Computed values

CaCo2Si2 in I4/mmm, +3% uniaxial strain along [110]
functional: MACE-MPA-0 (machine-learned potential)
energy relative to the unstrained cell: 6.377 meV/atom
uniaxial stress, positive in tension: 4.326 GPa

Ga₂AlBP₄ in P3m1, No. 156, under biaxial strain of +3% in the (101̄0) plane
functional: GFN1-xTB (tight binding)
energy relative to the unstrained cell: 16.73 meV/atom
mean in-plane stress, positive in tension: 4.417 GPa

Ca3SiO in Imma, -3.6% uniaxial strain along [010], other dimensions held
functional: PBEsol
energy relative to the unstrained cell: 11.99 meV/atom
uniaxial stress, positive in tension: -5.585 GPa

ordered PbSnS₀.₅Se₁.₅ in Pmm2, No. 25, uniaxial strain ε = +1.5% along [010]
functional: r²SCAN+SOC
energy relative to the unstrained cell: 2.177 meV/atom
uniaxial stress, positive in tension: 1.619 GPa

PdSiS₃ in C2/m, No. 12, uniaxial strain ε = -1.5% along [010]
functional: r²SCAN+rVV10
energy relative to the unstrained cell: 2.164 meV/atom
uniaxial stress, positive in tension: -2.232 GPa

ordered Sr₀.₅Ca₀.₅Bi₂O₄ in Cm, No. 8, under biaxial strain of +1.2% in the (100) plane
functional: r²SCAN+D3(BJ)
energy relative to the unstrained cell: 1.473 meV/atom
mean in-plane stress, positive in tension: 1.116 GPa

Ca₂VAsO₇ in Cm, No. 8, uniaxial strain ε = +1% along [100]
functional: r²SCAN+D3(BJ)
energy relative to the unstrained cell: 0.491 meV/atom
uniaxial stress, positive in tension: 1.103 GPa

ordered Ga₀.₅Al₀.₅P in P4̄m2, No. 115, under biaxial strain of +0.5% in the (001) plane
functional: PET-OMAD-S (machine-learned potential)
energy relative to the unstrained cell: 0.371 meV/atom
mean in-plane stress, positive in tension: 0.585 GPa

YSc2In2N5 in Cm, +4.5% biaxial strain in the (001) plane
functional: PBEsol
energy relative to the unstrained cell: 46.46 meV/atom
mean in-plane stress, positive in tension: 11.56 GPa

Ba3V2O8 in R-3m, -1.5% biaxial strain in the (0001) plane
functional: PET-OMat-S (machine-learned potential)
energy relative to the unstrained cell: 2.622 meV/atom
mean in-plane stress, positive in tension: -1.704 GPa

CdSbO₂F in P2₁/m, No. 11, under biaxial strain of -0.5% in the (100) plane
functional: SevenNet-l3i5+D3(BJ) (machine-learned potential)
energy relative to the unstrained cell: 0.313 meV/atom
mean in-plane stress, positive in tension: -0.646 GPa

brookite titanium dioxide, [100], [001] shear strain component = +4.5%
functional: CHGNet 0.3.0 (machine-learned potential)
energy relative to the unstrained cell: 4.532 meV/atom
shear stress: 2.997 GPa

RuAl2 in Fddd, +1.5% uniaxial strain along [010], other dimensions held
functional: LDA
energy relative to the unstrained cell: 3.131 meV/atom
uniaxial stress, positive in tension: 4.885 GPa

TiTa₄Mo in C2/m, No. 12, +1.5% strain along the [100] axis, no transverse cell relaxation
functional: PET-OMat-S (machine-learned potential)
energy relative to the unstrained cell: 3.057 meV/atom
uniaxial stress, positive in tension: 3.663 GPa

thortveitite (scandium disilicate) in C2/m, No. 12, uniaxial strain ε = +0.5% along [001]
functional: optB86b-vdW
energy relative to the unstrained cell: 0.119 meV/atom
uniaxial stress, positive in tension: 0.825 GPa

ordered Mg₀.₄Cd₀.₂Zn₀.₄S in I4̄m2, No. 119, +3% (001) biaxial strain, out-of-plane dimension fixed
functional: PBEsol
energy relative to the unstrained cell: 15.90 meV/atom
mean in-plane stress, positive in tension: 3.704 GPa

MgZn₂S₂Se in P3m1, No. 156, under biaxial strain of +1% in the (0001) plane
functional: PBEsol
energy relative to the unstrained cell: 1.569 meV/atom
mean in-plane stress, positive in tension: 1.225 GPa

ordered PtI₀.₅Br₁.₅ in P1, No. 1, under biaxial strain of -3% in the (001) plane
functional: PET-MAD-S 1.6 (machine-learned potential)
energy relative to the unstrained cell: 2.758 meV/atom
mean in-plane stress, positive in tension: -0.512 GPa

CdCo2P2 in I4/mmm, +1.5% biaxial strain in the (100) plane
functional: MACE-MPA-0 (machine-learned potential)
energy relative to the unstrained cell: 3.256 meV/atom
mean in-plane stress, positive in tension: 2.543 GPa

CuAgB2S2Se2 in C2, +1.6% biaxial strain in the (010) plane, other dimensions held
functional: r²SCAN
energy relative to the unstrained cell: 5.408 meV/atom
mean in-plane stress, positive in tension: 3.155 GPa

Cs₂TiF₄Cl₂ in C2/m, No. 12, under biaxial strain of +0.8% in the (001) plane
functional: PBEsol
energy relative to the unstrained cell: 0.192 meV/atom
mean in-plane stress, positive in tension: 0.146 GPa

ordered Ga₀.₆Al₀.₄As₀.₂Sb₀.₈ in Imm2, No. 44, uniaxial strain ε = +0.75% along [010]
functional: PBEsol
energy relative to the unstrained cell: 0.397 meV/atom
uniaxial stress, positive in tension: 0.615 GPa

RbCd₄P₂As in R3̄m, No. 166, under biaxial strain of +1.5% in the (0001) plane
functional: PBEsol+D3(BJ)
energy relative to the unstrained cell: 3.917 meV/atom
mean in-plane stress, positive in tension: 1.677 GPa

Ta2Si in I4/mcm, +3% biaxial strain in the (001) plane
functional: PET-OMAD-S (machine-learned potential)
energy relative to the unstrained cell: 25.67 meV/atom
mean in-plane stress, positive in tension: 8.630 GPa

Fr2BaSrF6 in Fm-3m, +1% biaxial strain in the (111) plane
functional: PBEsol
energy relative to the unstrained cell: 0.681 meV/atom
mean in-plane stress, positive in tension: 0.466 GPa

BaZnO₂ (barium zincate) in P3₁21, No. 152, uniaxial strain ε = -2% along [11̄00]
functional: Hartree-Fock
energy relative to the unstrained cell: 2.384 meV/atom
uniaxial stress, positive in tension: -2.158 GPa

ordered Ga₀.₇₅Al₀.₂₅P₀.₂₅Sb₀.₇₅ in Cm, No. 8, under biaxial strain of +2% in the (010) plane
functional: r²SCAN
energy relative to the unstrained cell: 8.574 meV/atom
mean in-plane stress, positive in tension: 2.519 GPa

Lu₂RuNi₃ in R3̄m, No. 166, -3.6% (101̄0) biaxial strain, out-of-plane dimension fixed
functional: PET-OMat-S (machine-learned potential)
energy relative to the unstrained cell: 44.41 meV/atom
mean in-plane stress, positive in tension: -14.20 GPa

LaZnPO in R3̄m, No. 166, uniaxial strain ε = -4.5% along [112̄0]
functional: PBEsol
energy relative to the unstrained cell: 17.74 meV/atom
uniaxial stress, positive in tension: -7.023 GPa

Ca₃PbF₈ in Pm3̄m, No. 221, under biaxial strain of +0.8% in the (001) plane
functional: PET-OMAD-S (machine-learned potential)
energy relative to the unstrained cell: 0.884 meV/atom
mean in-plane stress, positive in tension: 1.236 GPa

cubic strontium fluoride, [001], [110] shear strain component = +4.5%
functional: PBEsol
energy relative to the unstrained cell: 2.928 meV/atom
shear stress: 1.409 GPa

BaMgB₂O₅ in C2, No. 5, under biaxial strain of +1% in the (100) plane
functional: PBEsol
energy relative to the unstrained cell: 0.834 meV/atom
mean in-plane stress, positive in tension: 1.023 GPa